Within ωB97M-V/C-PCM//B3LYP-D4, the aqueous cleavage of the Si-N bond of Si(OH)3-NHSiH3 (a cluster model of silicon nitride) by water (helped by H2SO4) (3 further explicit waters, etchant at 1 mol/L, its parts already together, an alternative to the lowest path found, associative path) (remark: this method missed its lab check; ωB97M-V's Si-N barriers are far below those from measured etch rates) is found to have an overall free-energy barrier ΔG‡ (25 °C, largest climb from the reactants or any earlier minimum) of 28.9 kJ/mol.
Si–Si bond rupture in aqueous medium with OH⁻ as the etching species (silicon represented by the cluster SiH$_{2}$(OH)–SiH$_{2}$SiH$_{3}$) (extra explicit waters: 3, etchant: 1 M, mechanism: associative) was studied in ωB97M-V/SMD//B3LYP-D4 (remark: this method missed its lab check), where its overall free-energy barrier ΔG‡ (25 °C, largest climb from the reactants or any earlier minimum) equals 47.2 kJ/mol, its common logarithm of the transition-state theory (TST) rate per bond per second in 1 molar etchant at 25 °C equals 4.5 and its dilute-limit log k at 25 °C (k = second-order Eyring rate constant per bond in M⁻¹ s⁻¹) equals 7.3.
the aqueous cleavage of the Ge-Ge bond of Ge(GeH3)(OH)2-GeH3 (a cluster model of germanium) by acid hydrolysis with H3O⁺ (3 added explicit waters, c(etchant) = 1 mol/L, associative path instead of the lowest path located) was studied in ωB97M-V/SMD//B3LYP-D4 (remark: this method missed its lab check; probably too high, as the hydronium must stay beside the bond; ωB97M-V's barriers for Ge and SiGe are far above those from measured etch rates), where its overall free-energy barrier ΔG‡ (25 °C, largest climb from the reactants or any earlier minimum) equals 179.8 kJ/mol.
Within DLPNO-CCSD(T)/CBS//B3LYP-D4 plus ωB97M-V/SMD solvation, cleavage of the Si–C bond in SiF$_{3}$-CH$_{3}$, a molecular model of low-k organosilicate glass, by the NH$_{2}$O⁻ ion in water (extra explicit waters: 3, etchant: 1 M, mechanism: associative) (remark: this method missed its lab check) is found to have an overall free-energy barrier ΔG‡ (25 °C, largest climb from the reactants or any earlier minimum) of 136.5 kJ/mol and a common logarithm of the transition-state theory (TST) rate per bond per second in 1 molar etchant at 25 °C of -11.1.
aqueous-phase scission of the germanium–oxygen bond in GeH$_{2}$(SiH$_{3}$)-OH (a molecular model for SiGe) by the F⁻ ion (extra explicit waters: 3, etchant: 1 M, mechanism: associative) was studied in LC-ωPBE-D3(BJ)/SMD//B3LYP-D4 (remark: this method missed its lab check; rough, as its top isn't a saddle), where its overall free-energy barrier ΔG‡ (25 °C, largest climb from the reactants or any earlier minimum) equals 86.9 kJ/mol and its common logarithm of the transition-state theory (TST) rate per bond per second in 1 molar etchant at 25 °C equals -2.4.
the aqueous cleavage of the Zn-O bond of Zn(OH)(H2O)2-OSn(OH)3 (a cluster model of an oxide of In, Ga, Zn or Sn, such as IGZO or ITO) by acid hydrolysis with H3O⁺ (microsolvated by 3 additional H2O, c(etchant) = 1 mol/L, bond hydrolysis) was studied in PBE0-D3(BJ)/SMD//B3LYP-D4 (remark: this method missed its lab check; a structure keeps a stray imaginary mode; the metal has fewer neighbors than in many solids, so may react far more easily than its film; the metal may hold too few waters; ωB97M-V's barriers on metals are below measured ones; forms with a further bridge, which can be much lower, were left out), where its overall free-energy barrier ΔG‡ (25 °C, largest climb from the reactants or any earlier minimum) equals 30.7 kJ/mol and its common logarithm of the transition-state theory (TST) rate per bond per second in 1 molar etchant at 25 °C equals 7.4.
the aqueous cleavage of the Sc-N bond of Sc(OH)2(H2O)-NHSc(OH)2(H2O) (a cluster model of ScN) by acid hydrolysis with H3O⁺ (3 further explicit waters, etchant at 1 mol/L, hydrolysis) was studied in LC-ωPBE-D3(BJ)/SMD//B3LYP-D4 (remark: this method missed its lab check; the metal has fewer neighbors than in many solids, so may react far more easily than its film; the metal may hold too few waters; ωB97M-V's barriers on metals are below measured ones; forms with a further bridge, which can be much lower, were left out), where its overall free-energy barrier ΔG‡ (25 °C, largest climb from the reactants or any earlier minimum) equals 60.0 kJ/mol and its common logarithm of the transition-state theory (TST) rate per bond per second in 1 molar etchant at 25 °C equals 2.3.
Within ωB97M-V/C-PCM//B3LYP-D4, the reaction in water of the H$_{2}$PO$_{4}$⁻ anion with the silicon nitride model compound SiF$_{3}$-N(SiH$_{3}$)$_{2}$ to break the Si–N bond (3 added explicit waters, c(etchant) = 1 mol/L, associative path instead of the lowest path located) (remark: this method missed its lab check; ωB97M-V's Si-N barriers are far below those from measured etch rates) is found to have an overall free-energy barrier ΔG‡ (25 °C, largest climb from the reactants or any earlier minimum) of 50.9 kJ/mol.
the aqueous cleavage of the Si-N bond of Si(SiH3)(NH2)2-NHSiH3 (a cluster model of silicon-rich nitride) by HF with H3O⁺ (1 M pre-complexed etchant, +3 explicit H2O, associative route, alternative to the lowest route found) was studied in r2SCAN-D4/SMD//B3LYP-D4 (remark: this method missed its lab check; ωB97M-V's Si-N barriers are far below those from measured etch rates), where its overall free-energy barrier ΔG‡ (25 °C, largest climb from the reactants or any earlier minimum) equals 37.5 kJ/mol.
Within r2SCAN-D4/SMD//B3LYP-D4, the aqueous cleavage of the Ga-O bond of Ga(OH)2(H2O)-OSi(OH)3 (a cluster model of a silicate of Ga) by HF2⁻ (3 further explicit waters, etchant at 1 mol/L, a path on which the metal first binds the new group) (remark: this method missed its lab check; the metal has fewer neighbors than in many solids, so may react far more easily than its film; the metal may hold too few waters; ωB97M-V's barriers on metals are below measured ones; forms with a further bridge, which can be much lower, were left out) is found to have an overall free-energy barrier ΔG‡ (25 °C, largest climb from the reactants or any earlier minimum) of 34.7 kJ/mol and a common logarithm of the transition-state theory (TST) rate per bond per second in 1 molar etchant at 25 °C of 6.7.
the aqueous cleavage of the Si-H bond of Si(OH)-H on an edge of a ten-atom cage cut from silicon and capped with H, as on a (100) face (a cluster model of silicon) by water (3 further explicit waters, in pure water, associative path) was studied in ωB97M-V/SMD//B3LYP-D4 (remark: this method missed its lab check), where its overall free-energy barrier ΔG‡ (25 °C, largest climb from the reactants or any earlier minimum) equals 106.6 kJ/mol and its log10(k$_{Eyring}$/s⁻¹) per bond at 25 °C in pure water equals -5.9.
the aqueous cleavage of the Si-O bond of Si(OSiH3)2(CH3)-OSiH3 (a cluster model of a low-k organosilicate) by HF2⁻ (3 further explicit waters, etchant at 1 mol/L, associative path) was studied in DLPNO-CCSD(T)/CBS//B3LYP-D4 plus ωB97M-V/SMD solvation (remark: this method missed its lab check), where its overall free-energy barrier ΔG‡ (25 °C, largest climb from the reactants or any earlier minimum) equals 70.8 kJ/mol and its common logarithm of the transition-state theory (TST) rate per bond per second in 1 molar etchant at 25 °C equals 0.4.
the wet-etch step in which aqueous NH$_{2}$O⁻ breaks the Ge-Si bond of the SiGe cluster model Ge(SiH$_{3}$)(OH)$_{2}$-SiH$_{3}$ (extra explicit waters: 3, etchant: 1 M, mechanism: associative) was studied in ωB97M-V/C-PCM//B3LYP-D4 (remark: this method missed its lab check; ωB97M-V's barriers for Ge and SiGe are far above those from measured etch rates), where its overall free-energy barrier ΔG‡ (25 °C, largest climb from the reactants or any earlier minimum) equals 77.6 kJ/mol and its common logarithm of the transition-state theory (TST) rate per bond per second in 1 molar etchant at 25 °C equals -0.8.
the aqueous cleavage of the Si-N bond of SiF-NH at a corner of the cage Si4(NH)6, whose other corners bear H (a cluster model of silicon nitride) by water (3 additional explicit water molecules, pure water, associative pathway, not the lowest one found) was studied in ωB97M-V/C-PCM//B3LYP-D4 (remark: this method missed its lab check; ωB97M-V's Si-N barriers are far below those from measured etch rates), where its overall free-energy barrier ΔG‡ (25 °C, largest climb from the reactants or any earlier minimum) equals 84.9 kJ/mol.
Within LC-ωPBE-D3(BJ)/SMD//B3LYP-D4, the aqueous cleavage of the Si-N bond of SiF3-NHSiH3 (a cluster model of silicon nitride) by HF with H3PO4 (3 further explicit waters, etchant at 1 mol/L, its parts already together, an alternative to the lowest path found, associative path) (remark: this method missed its lab check; rough, as a constrained structure stands in for a saddle; the vibrations don't confirm a saddle; ωB97M-V's Si-N barriers are far below those from measured etch rates) is found to have an overall free-energy barrier ΔG‡ (25 °C, largest climb from the reactants or any earlier minimum) of 58.9 kJ/mol.
Within PBE0-D3(BJ)/SMD//B3LYP-D4, the aqueous cleavage of the V-O bond of VO(OH)2-OVO(OH)2 (a cluster model of V2O5) by HCl (3 further explicit waters, etchant at 1 mol/L, its parts already together, a path on which the metal first binds the new group) (remark: this method missed its lab check; the metal has fewer neighbors than in many solids, so may react far more easily than its film; the metal may hold too few waters; ωB97M-V's barriers on metals are below measured ones; forms with a further bridge, which can be much lower, were left out) is found to have an overall free-energy barrier ΔG‡ (25 °C, largest climb from the reactants or any earlier minimum) of 60.8 kJ/mol and a log10 of the reaction rate per bond in 1/s from the Eyring equation at 25 °C with the preassociated etchant complex at 1 M of 2.1.